oxidation of the Si–Ge bond in the SiGe cluster model Si(GeH₃)(OH)₂-GeH₃ by ClO⁻ in water, extra explicit H2O: 3, etchant: 1 mol/L, reaction type: multistep oxidation / LC-ωPBE-D3(BJ)/SMD//B3LYP-D4 (remark: this method missed its lab check; the change with temperature is unreliable; ωB97M-V's barriers for Ge and SiGe are far above those from measured etch rates) / log10 of the Eyring rate per bond in s⁻¹ (80 °C, 1 mol/L of etchant): 2.4
SiF₃–OSiF₃ + H₃O⁺(aq) (Si–O acid hydrolysis, SiO₂ cluster model), 3 additional explicit H₂O, etchant at 1 mol L⁻¹, associative reaction path / r²SCAN-D4/SMD//B3LYP-D4 (remark: this method missed its lab check; the change with temperature is unreliable; probably too high, as the hydronium must stay beside the bond) / log10 of the Eyring rate per bond in s⁻¹ (80 °C, 1 mol/L of etchant): 2.5 / log10 of the Eyring rate per bond in s⁻¹ (160 °C, 1 mol/L of etchant): 2.5
aqueous Ge-H bond oxidation with AcOOH as the oxidant in the Ge(SiH₃)F₂-H cluster used to model SiGe, extra explicit H2O: 3, etchant: 1 mol/L, reaction type: multistep oxidation / LC-ωPBE-D3(BJ)/SMD//B3LYP-D4 (remark: this method missed its lab check; the change with temperature is unreliable; ωB97M-V's barriers for Ge and SiGe are far above those from measured etch rates) / log10 of the Eyring rate per bond in s⁻¹ (80 °C, 1 mol/L of etchant): -11.1
the aqueous oxidation of the Ga-N bond of Ga(OH)2(H2O)-NH2 (a cluster model of GaN) by H2O2, 3 further explicit waters, etchant at 1 mol/L, multistep oxidation / ωB97M-V/C-PCM//B3LYP-D4 (remark: this method missed its lab check; the change with temperature is unreliable; probably too high, as this functional overestimates saddles with a long O-O bond; the metal has fewer neighbors than in many solids, so may react far more easily than its film; the metal may hold too few waters; ωB97M-V's barriers on metals are below measured ones) / log10 of the Eyring rate per bond in s⁻¹ (80 °C, 1 mol/L of etchant): -11.7
aqueous-phase HF₂⁻-induced scission of the silicon–nitrogen bond in SiH₃-NHSiH₃ (a cluster representing hydrogen-rich nitride or polysilazane), 3 additional explicit H₂O, etchant at 1 mol L⁻¹, associative reaction path / DLPNO-CCSD(T)/CBS//B3LYP-D4 plus ωB97M-V/SMD solvation (remark: this method missed its lab check; the change with temperature is unreliable; ωB97M-V's Si-N barriers are far below those from measured etch rates) / log10 of the Eyring rate per bond in s⁻¹ (80 °C, 1 mol/L of etchant): 4.2
aqueous-phase scission of the gallium–oxygen bond in Ga(OH)F(H₂O)-OGa(OH)₂(H₂O) (a molecular model for Ga₂O₃) by H₃PO₄, pathway with the entering group first bound to the metal, at 1 M etchant with 3 more explicit waters / ωB97M-V/C-PCM//B3LYP-D4 (remark: this method missed its lab check; the change with temperature is unreliable; the metal has fewer neighbors than in many solids, so may react far more easily than its film; the metal may hold too few waters; ωB97M-V's barriers on metals are below measured ones; forms with a further bridge, which can be much lower, were left out) / log10 of the Eyring rate per bond in s⁻¹ (80 °C, 1 mol/L of etchant): 4.5 / log10 of the Eyring rate per bond in s⁻¹ (160 °C, 1 mol/L of etchant): 6.0
aqueous cleavage of the Si-H bond of SiH(SiH3)2-H (a cluster model of silicon) by F⁻ with NH4⁺, reactants plus 3 explicit H2O, preformed etchant complex conc. 1 M, associative mechanism / ωB97M-V/C-PCM//B3LYP-D4 (remark: this method missed its lab check; the change with temperature is unreliable) / log10 of the Eyring rate per bond in s⁻¹ (80 °C, 1 mol/L of preassociated etchant): -3.7
the aqueous cleavage of the Ga-N bond of Ga(OH)2(H2O)-NH2 (a cluster model of GaN) by HF, 3 further explicit waters, etchant at 1 mol/L, a path on which the metal first binds the new group / r²SCAN-D4/SMD//B3LYP-D4 (remark: this method missed its lab check; the change with temperature is unreliable; the metal has fewer neighbors than in many solids, so may react far more easily than its film; the metal may hold too few waters; ωB97M-V's barriers on metals are below measured ones) / log10 of the Eyring rate per bond in s⁻¹ (80 °C, 1 mol/L of etchant): 7.1
oxidative attack of HO₂⁻ on the Si–Si bond of the SiH₂(OH)–SiF₃ cluster model of Si in water, extra explicit H2O: 3, etchant: 1 mol/L, reaction type: multistep oxidation / PBE0-D3(BJ)/SMD//B3LYP-D4 (remark: this method missed its lab check; the change with temperature is unreliable) / log10 of the Eyring rate per bond in s⁻¹ (80 °C, 1 mol/L of etchant): 9.3
the aqueous cleavage of the Hf-O bond of Hf(OH)3-OHf(OH)3 (a cluster model of HfO2) by Cl⁻, 3 further explicit waters, etchant at 1 mol/L, a path on which the metal first binds the new group / r²SCAN-D4/SMD//B3LYP-D4 (remark: this method missed its lab check; the change with temperature is unreliable; the metal has fewer neighbors than in many solids, so may react far more easily than its film; the metal may hold too few waters; ωB97M-V's barriers on metals are below measured ones; forms with a further bridge, which can be much lower, were left out) / log10 of the Eyring rate per bond in s⁻¹ (80 °C, 1 mol/L of etchant): 4.2
the aqueous cleavage of the Si-Ge bond of Si(OSiH3)3-GeH3 (a cluster model of SiGe under its native oxide) by OH⁻, 3 further explicit waters, etchant at 1 mol/L, associative path / PBE0-D3(BJ)/SMD//B3LYP-D4 (remark: this method missed its lab check; the change with temperature is unreliable; ωB97M-V's barriers for Ge and SiGe are far above those from measured etch rates) / log10 of the Eyring rate per bond in s⁻¹ (80 °C, 1 mol/L of etchant): 3.5
aqueous cleavage of the Ge-O bond of Ge(OH)3-OSiH3 (a cluster model of SiGe's oxide) by HO2⁻ (keeping its O-O bond), 3 additional explicit H₂O, etchant at 1 mol L⁻¹, associative reaction path / PBE0-D3(BJ)/SMD//B3LYP-D4 (remark: this method missed its lab check; the change with temperature is unreliable) / log10 of the Eyring rate per bond in s⁻¹ (80 °C, 1 mol/L of etchant): 6.9
aqueous-phase scission of the silicon–nitrogen bond in Si(NH₂)₃-NHBH₂ (a molecular model for SiBN) by H₃PO₄, 3 additional explicit H₂O, etchant at 1 mol L⁻¹, associative reaction path / LC-ωPBE-D3(BJ)/SMD//B3LYP-D4 (remark: this method missed its lab check; the change with temperature is unreliable; probably overstates the barrier, as another protonated group would leave first; ωB97M-V's Si-N barriers are far below those from measured etch rates) / log10 of the Eyring rate per bond in s⁻¹ (80 °C, 1 mol/L of etchant): -1.7 / log10 of the Eyring rate per bond in s⁻¹ (160 °C, 1 mol/L of etchant): 1.1
aqueous cleavage of the Si-Si bond of SiH3-SiH3 (a cluster model of silicon) by HF with acetic acid, 3 extra explicit H2O, [preassociated etchant] = 1 M, direct route, no adduct / ωB97M-V/C-PCM//B3LYP-D4 (remark: this method missed its lab check; the change with temperature is unreliable) / log10 of the Eyring rate per bond in s⁻¹ (80 °C, 1 mol/L of preassociated etchant): -4.5
Si–N scission reaction between F⁻ and a water-solvated silicon nitride cluster (Si(NH₂)(OH)₂-NH₂), 3 additional explicit H₂O, etchant at 1 mol L⁻¹, associative reaction path / r²SCAN-D4/SMD//B3LYP-D4 (remark: this method missed its lab check; the change with temperature is unreliable; ωB97M-V's Si-N barriers are far below those from measured etch rates) / log10 of the Eyring rate per bond in s⁻¹ (80 °C, 1 mol/L of etchant): 3.3
Si-Br bond cleavage in SiH₂(SiH₃)-Br (cluster model of halogen-etched Si) by aqueous OH⁻, 3 additional explicit water molecules, 1 M etchant, direct pathway without adduct formation / DLPNO-CCSD(T)/CBS//B3LYP-D4 plus ωB97M-V/SMD solvation (remark: this method missed its lab check; the change with temperature is unreliable; rough, as its top isn't a saddle) / log10 of the Eyring rate per bond in s⁻¹ (80 °C, 1 mol/L of etchant): 6.5
splitting in aqueous solution, by the F⁻ anion with the NH₄⁺ cation, of the Si–N bond in the Si(NHSiH₃)₃-NH₂ cluster used to model silicon nitride, reactants plus 3 explicit H2O, preformed etchant complex conc. 1 M, associative mechanism / LC-ωPBE-D3(BJ)/SMD//B3LYP-D4 (remark: this method missed its lab check; the change with temperature is unreliable; ωB97M-V's Si-N barriers are far below those from measured etch rates) / log10 of the Eyring rate per bond in s⁻¹ (80 °C, 1 mol/L of preassociated etchant): 4.2
aqueous SiH₃-Br + HF reaction (Si-Br cleavage), 3 additional explicit H₂O, etchant at 1 mol L⁻¹, associative reaction path / r²SCAN-D4/SMD//B3LYP-D4 (remark: this method missed its lab check; the change with temperature is unreliable) / log10 of the Eyring rate per bond in s⁻¹ (80 °C, 1 mol/L of etchant): 8.5
hydrolytic cleavage of the silicon–oxygen bond of the SiO₂ model compound Si(OH)₂F-OSiH₃ by H2O in an aqueous medium, 3 additional explicit water molecules, pure water, associative mechanism / ωB97M-V/C-PCM//B3LYP-D4 (remark: this method missed its lab check; the change with temperature is unreliable) / log10 of the Eyring rate per bond in s⁻¹ (80 °C, in pure water): 3.3 / log10 of the Eyring rate per bond in s⁻¹ (160 °C, in pure water): 3.4
hydrolytic cleavage of the germanium–tin bond of the GeSn model compound Ge(OH)₃-SnH₃ by H2O in an aqueous medium, 3 additional explicit water molecules, pure water, associative mechanism / r²SCAN-D4/SMD//B3LYP-D4 (remark: this method missed its lab check; the change with temperature is unreliable) / log10 of the Eyring rate per bond in s⁻¹ (80 °C, in pure water): -5.7 / log10 of the Eyring rate per bond in s⁻¹ (160 °C, in pure water): -3.8
Si-Si scission by H2O(l) (Si model cluster: Si(OH)₂F-SiH₃), 3 additional explicit water molecules, pure water, associative mechanism / LC-ωPBE-D3(BJ)/SMD//B3LYP-D4 (remark: this method missed its lab check; the change with temperature is unreliable) / log10 of the Eyring rate per bond in s⁻¹ (80 °C, in pure water): -3.2 / log10 of the Eyring rate per bond in s⁻¹ (160 °C, in pure water): -1.8
aqueous cleavage of the Ti-N bond of Ti(OOH)(OH)2-NHTi(OH)3 (a cluster model of titanium nitride in peroxide) by HF, pathway with the entering group first bound to the metal, at 1 M etchant with 3 more explicit waters / ωB97M-V/C-PCM//B3LYP-D4 (remark: this method missed its lab check; the change with temperature is unreliable; the metal has fewer neighbors than in many solids, so may react far more easily than its film; the metal may hold too few waters; ωB97M-V's barriers on metals are below measured ones; forms with a further bridge, which can be much lower, were left out) / log10 of the Eyring rate per bond in s⁻¹ (80 °C, 1 mol/L of etchant): 7.5
aqueous germanium–germanium bond oxidation in the Ge(GeH₃)F₂–GeH₃ cluster model of Ge with peracetic acid as the oxidant, extra explicit H2O: 3, etchant: 1 mol/L, reaction type: multistep oxidation / PBE0-D3(BJ)/SMD//B3LYP-D4 (remark: this method missed its lab check; the change with temperature is unreliable; ωB97M-V's barriers for Ge and SiGe are far above those from measured etch rates) / log10 of the Eyring rate per bond in s⁻¹ (80 °C, 1 mol/L of etchant): -2.9
aqueous cleavage of the Sn-O bond of Sn(OH)3-OSn(OH)3 (a cluster model of SnO2) by oxalic acid, pathway with the entering group first bound to the metal, at 1 M etchant with 3 more explicit waters / LC-ωPBE-D3(BJ)/SMD//B3LYP-D4 (remark: this method missed its lab check; the change with temperature is unreliable; rough, as its top isn't a saddle; the metal has fewer neighbors than in many solids, so may react far more easily than its film; the metal may hold too few waters; ωB97M-V's barriers on metals are below measured ones; forms with a further bridge, which can be much lower, were left out) / log10 of the Eyring rate per bond in s⁻¹ (80 °C, 1 mol/L of etchant): 3.9